When a free-standing (001) slab of polar orthorhombic (Pca21) HfO₂ with 6 cation layers (biaxially strained by -1.5%, positive and negative faces capped with OH⁻ and H⁺ respectively, 1 of each per 25 Å² cell, polar axis [001]) is calculated with r2SCAN+rVV10 (remark: not checked against measurements), the mean bond length in cation plane 1 from the P+ surface is 2.072 Å, the mean bond length in cation plane 2 from the P+ surface is 2.120 Å, the mean bond length in cation plane 3 from the P+ surface is 2.119 Å, the mean bond length in cation plane 4 from the P+ surface is 2.119 Å, the mean bond length in cation plane 5 from the P+ surface is 2.119 Å and the mean bond length in cation plane 6 from the P+ surface is 2.086 Å.
We ran r2SCAN+rVV10 on a free-standing (112) film of 7 cation layers cut from tetragonal (P42/nmc) Hf0.5Zr0.5O2 (indexed on a 3.6 × 3.6 × 5.2 Å cell, Hf and Zr in alternate planes, bare) (remark: not checked against measurements; the film left that phase as it relaxed, and what it became depends on the search) and found that its ⟨d_bond⟩ in cation layer 1 from the surface (both faces averaged) is 2.072 Å, its ⟨d_bond⟩ in cation layer 2 from the surface (both faces averaged) is 2.088 Å, its ⟨d_bond⟩ in cation layer 3 from the surface (both faces averaged) is 2.133 Å and its ⟨d_bond⟩ in cation layer 4 from the surface (both faces averaged) is 2.127 Å.
When a free-standing (001) film of 6 cation layers cut from tetragonal (P42/nmc) ZrO2 (indexed on a 3.6 × 3.6 × 5.2 Å cell, with 1 × (O replaced by NH) on each face per 26 Å² cell) is calculated with r2SCAN+rVV10 (remark: not checked against measurements), the ⟨d_bond⟩ in cation layer 1 from the surface (both faces averaged) is 2.081 Å, the ⟨d_bond⟩ in cation layer 2 from the surface (both faces averaged) is 2.128 Å and the ⟨d_bond⟩ in cation layer 3 from the surface (both faces averaged) is 2.142 Å.